Simulation summary

| compound | space group | method | result |
|---|---|---|---|
| HfMn3CuZn | R3m, no. 160 | MACE-MPA-0 (machine-learned potential) | Voigt–Reuss–Hill shear modulus 54.31 GPa; modulus of elasticity (Hill average) 143.6 GPa; highest phonon frequency at q = 0 for the cell used in the calculation 278.7 cm-1; excess enthalpy over a mechanical mixture of F-43m HfCu4Zn and F-43m HfMn4Zn 64.18 meV atom⁻¹; Voigt-Reuss-Hill Poisson ratio ν_VRH 0.322; longitudinal sound speed in the polycrystalline material 4.612 km/s |
| Y3Sc2InN6 | C2/m | PET-MAD-S 1.6 (machine-learned potential) | Voigt–Reuss–Hill shear modulus 115.4 GPa; modulus of elasticity (Hill average) 281.5 GPa; Voigt-Reuss-Hill Poisson ratio ν_VRH 0.220; longitudinal sound speed in the polycrystalline material 7.458 km/s; polycrystalline transverse sound velocity 4.470 km/s; Debye temperature ΘD from the average sound velocity 621.3 K |
| ZrNbAl4 | F-43m | MACE-MPA-0 (machine-learned potential) | Voigt–Reuss–Hill shear modulus 86.59 GPa; modulus of elasticity (Hill average) 218.3 GPa; C11 266.5 GPa; C12 94.54 GPa; C44 87.01 GPa; Voigt-Reuss-Hill Poisson ratio ν_VRH 0.260 |
| In2Al5As5Sb2 | R3m, no. 160 | PET-MAD-S 1.6 (machine-learned potential) | Voigt–Reuss–Hill shear modulus 30.59 GPa; modulus of elasticity (Hill average) 78.21 GPa; C11 105.3 GPa; C12 38.39 GPa; C13 31.24 GPa; C33 117.3 GPa |
| Ba3OS2 | P-3m1, no. 164 | MACE-MPA-0 (machine-learned potential) | Voigt–Reuss–Hill shear modulus 18.92 GPa; modulus of elasticity (Hill average) 49.32 GPa; C11 63.45 GPa; C12 37.52 GPa; C13 26.55 GPa; C33 68.49 GPa |
| ZnNi2Cu3 | P6/mmm, no. 191 | HSE12s | Voigt–Reuss–Hill shear modulus 51.62 GPa; modulus of elasticity (Hill average) 135.4 GPa; C11 189.5 GPa; C12 98.55 GPa; C13 65.36 GPa; C33 240.2 GPa |
| Sn3Si4C3 | R3m, no. 160 | PET-OMat-S (machine-learned potential) | Voigt–Reuss–Hill shear modulus 43.68 GPa; modulus of elasticity (Hill average) 111.8 GPa; C11 134.0 GPa; C12 41.47 GPa; C13 61.36 GPa; C33 184.3 GPa |
| InGa2AlSb2As2 | Cm | PBEsol | Voigt–Reuss–Hill shear modulus 31.22 GPa; modulus of elasticity (Hill average) 78.97 GPa; Voigt-Reuss-Hill Poisson ratio ν_VRH 0.265; calculated Vickers hardness (empirical relation) 4.714 GPa; longitudinal sound speed in the polycrystalline material 4.334 km/s; polycrystalline transverse sound velocity 2.451 km/s |
| Fe3CoPt2 | P4/mmm, no. 123 | MACE-MPA-0 (machine-learned potential) | Voigt–Reuss–Hill shear modulus 81.85 GPa; modulus of elasticity (Hill average) 216.3 GPa; C11 335.3 GPa; C12 88.92 GPa; C13 176.2 GPa; C33 262.8 GPa |
| SrCaAsCl | R3m, no. 160 | PET-OMat-S (machine-learned potential) | Voigt–Reuss–Hill shear modulus 13.38 GPa; modulus of elasticity (Hill average) 34.76 GPa; C11 58.68 GPa; C12 22.67 GPa; C13 14.71 GPa; C33 43.28 GPa |
| CdScGaSe2Te2 | C2, no. 5 | PBEsol | Voigt–Reuss–Hill shear modulus 9.23 GPa; modulus of elasticity (Hill average) 24.71 GPa; Voigt-Reuss-Hill Poisson ratio ν_VRH 0.339; longitudinal sound speed in the polycrystalline material 2.760 km/s; polycrystalline transverse sound velocity 1.363 km/s |
| YRhInGa4 | P4/mmm, no. 123 | SevenNet-0 (machine-learned potential) | Voigt–Reuss–Hill shear modulus 18.60 GPa; modulus of elasticity (Hill average) 51.76 GPa; C11 107.4 GPa; C12 56.50 GPa; C13 66.94 GPa; C33 124.2 GPa |
| FeCu2Al4 | I4/mmm | PET-OMat-S (machine-learned potential) | Voigt–Reuss–Hill shear modulus 64.62 GPa; modulus of elasticity (Hill average) 161.4 GPa; C11 201.6 GPa; C12 36.37 GPa; C13 76.39 GPa; C33 185.3 GPa |
| Cs2RbKH4 | Cmmm | HSE06 | Voigt–Reuss–Hill shear modulus 7.97 GPa; modulus of elasticity (Hill average) 19.26 GPa; highest phonon frequency at q = 0 for the cell used in the calculation 778.0 cm-1; excess enthalpy over a mechanical mixture of Cmmm Rb3KH4 and Cmmm Cs3KH4 11.82 meV atom⁻¹; Voigt-Reuss-Hill Poisson ratio ν_VRH 0.208; longitudinal sound speed in the polycrystalline material 2.786 km/s |
| Ca3BPO3 | P63/mmc, no. 194 | PBEsol | Voigt–Reuss–Hill shear modulus 46.55 GPa; modulus of elasticity (Hill average) 114.3 GPa; C11 165.7 GPa; C12 45.84 GPa; C13 31.79 GPa |
| NaSr2LaTe4 | P2/m, no. 10 | PET-OMAD-S (machine-learned potential) | Voigt–Reuss–Hill shear modulus 17.23 GPa; modulus of elasticity (Hill average) 44.05 GPa; Voigt-Reuss-Hill Poisson ratio ν_VRH 0.278; longitudinal sound speed in the polycrystalline material 3.321 km/s; polycrystalline transverse sound velocity 1.841 km/s; Debye temperature ΘD from the average sound velocity 187.4 K |
| ordered In0.6Al0.4P | Imm2, no. 44 | GFN1-xTB (tight binding) | Voigt–Reuss–Hill shear modulus 29.55 GPa; modulus of elasticity (Hill average) 77.62 GPa; Voigt-Reuss-Hill Poisson ratio ν_VRH 0.314; calculated Vickers hardness (empirical relation) 4.461 GPa; longitudinal sound speed in the polycrystalline material 5.358 km/s; polycrystalline transverse sound velocity 2.792 km/s |
| W4VRu | P4/mmm, no. 123 | SevenNet-0 (machine-learned potential) | Voigt–Reuss–Hill shear modulus 31.86 GPa; modulus of elasticity (Hill average) 92.38 GPa; C11 357.7 GPa; C12 285.9 GPa; C13 279.4 GPa; C33 351.8 GPa |
| GaAl2P2Sb | P3m1, no. 156 | PET-MAD-S 1.6 (machine-learned potential) | Voigt–Reuss–Hill shear modulus 38.40 GPa; modulus of elasticity (Hill average) 97.06 GPa; C11 123.8 GPa; C12 42.89 GPa; C13 35.39 GPa; C33 141.8 GPa |
| CaNiCu2 | R3m, no. 160 | PET-OMat-S (machine-learned potential) | Voigt–Reuss–Hill shear modulus 28.73 GPa; modulus of elasticity (Hill average) 74.85 GPa; C11 154.1 GPa; C12 60.81 GPa; C13 21.94 GPa; C33 87.81 GPa |
| ScRu2P2 | I4/mmm, no. 139 | PET-MAD-S 1.6 (machine-learned potential) | Voigt–Reuss–Hill shear modulus 98.12 GPa; modulus of elasticity (Hill average) 245.4 GPa; C11 304.4 GPa; C12 97.40 GPa; C13 90.18 GPa; C33 310.5 GPa |
| NbAl5 | Cm | SevenNet-l3i5 (machine-learned potential) | Voigt–Reuss–Hill shear modulus 19.25 GPa; modulus of elasticity (Hill average) 54.01 GPa; Voigt-Reuss-Hill Poisson ratio ν_VRH 0.403; longitudinal sound speed in the polycrystalline material 5.555 km/s; polycrystalline transverse sound velocity 2.237 km/s; Debye temperature ΘD from the average sound velocity 296.9 K |
| Cd2Hg4Se5S | Cm, no. 8 | MACE-MPA-0+D3(BJ) (machine-learned potential) | Voigt–Reuss–Hill shear modulus 10.56 GPa; modulus of elasticity (Hill average) 29.42 GPa; highest phonon frequency at q = 0 for the cell used in the calculation 254.0 cm-1; excess enthalpy over a mechanical mixture of Cmc21 CdHg2S3 and Cmc21 CdHg2Se3 -1.951 meV atom⁻¹; Voigt-Reuss-Hill Poisson ratio ν_VRH 0.393; longitudinal sound speed in the polycrystalline material 2.925 km/s |
| La3YO4Br2I2 | I4mm, no. 107 | HSE06+D3(BJ) | Voigt–Reuss–Hill shear modulus 30.78 GPa; modulus of elasticity (Hill average) 75.15 GPa; highest phonon frequency at q = 0 for the cell used in the calculation 566.7 cm-1; excess enthalpy over a mechanical mixture of P4mm Y2O2BrI and P4mm La2O2BrI 5.431 meV atom⁻¹; Voigt-Reuss-Hill Poisson ratio ν_VRH 0.221 |
| ZrRuGa | P-62m, no. 189 | PET-OMat-S (machine-learned potential) | Voigt–Reuss–Hill shear modulus 65.42 GPa; modulus of elasticity (Hill average) 173.0 GPa; C11 248.5 GPa; C12 107.2 GPa; C13 142.1 GPa; C33 184.2 GPa |
| PtIr2Cu | P4/mmm, no. 123 | HSEsol | Voigt–Reuss–Hill shear modulus 125.7 GPa; modulus of elasticity (Hill average) 330.7 GPa; C11 478.2 GPa; C12 206.2 GPa; C13 252.9 GPa; C33 334.7 GPa |
| Y2H2ClI3 | P3m1, no. 156 | PET-OMat-S+D3(BJ) (machine-learned potential) | Voigt–Reuss–Hill shear modulus 18.28 GPa; modulus of elasticity (Hill average) 45.76 GPa; C11 94.68 GPa; C12 22.18 GPa; C13 8.16 GPa; C33 39.37 GPa |
| ordered Mg0.5Cd0.5Se0.5S0.5 | P1, no. 1 | PET-MAD-S 1.6 (machine-learned potential) | Voigt–Reuss–Hill shear modulus 15.82 GPa; modulus of elasticity (Hill average) 42.90 GPa; highest phonon frequency at q = 0 for the cell used in the calculation 352.8 cm-1; excess enthalpy over a mechanical mixture of P1 MgCdS2 and P1 MgCdSe2 -3.851 meV atom⁻¹; Voigt-Reuss-Hill Poisson ratio ν_VRH 0.356; longitudinal sound speed in the polycrystalline material 4.148 km/s |
| ordered LaHf0.25Zr0.75Ge | C2/m, no. 12 | MACE-MPA-0 (machine-learned potential) | Voigt–Reuss–Hill shear modulus 28.51 GPa; modulus of elasticity (Hill average) 73.05 GPa; highest phonon frequency at q = 0 for the cell used in the calculation 141.9 cm-1; excess enthalpy over a mechanical mixture of I4/mmm LaZrGe and I4/mmm LaHfGe -0.735 meV atom⁻¹; Voigt-Reuss-Hill Poisson ratio ν_VRH 0.281; longitudinal sound speed in the polycrystalline material 3.658 km/s |
| ordered Ba0.5Ca0.5VNiSb2 | C222, no. 21 | PET-OMat-S (machine-learned potential) | Voigt–Reuss–Hill shear modulus 18.03 GPa; modulus of elasticity (Hill average) 48.36 GPa; highest phonon frequency at q = 0 for the cell used in the calculation 267.1 cm-1; excess enthalpy over a mechanical mixture of I-4m2 BaVNiSb2 and I-4m2 CaVNiSb2 15.72 meV atom⁻¹; Voigt-Reuss-Hill Poisson ratio ν_VRH 0.341; longitudinal sound speed in the polycrystalline material 3.479 km/s |
| ordered ZnS0.2Se0.4Te0.4 | R3m, no. 160 | PET-OMAD-S+D3(BJ) (machine-learned potential) | Voigt–Reuss–Hill shear modulus 26.17 GPa; modulus of elasticity (Hill average) 68.96 GPa; C11 105.0 GPa; C12 43.78 GPa; C13 38.69 GPa; C33 115.3 GPa |
| SrCu2 | I41/amd, no. 141 | PET-MAD-S 1.6 (machine-learned potential) | Voigt–Reuss–Hill shear modulus 23.61 GPa; modulus of elasticity (Hill average) 62.02 GPa; C11 82.79 GPa; C12 35.04 GPa; C13 42.95 GPa; C33 94.31 GPa |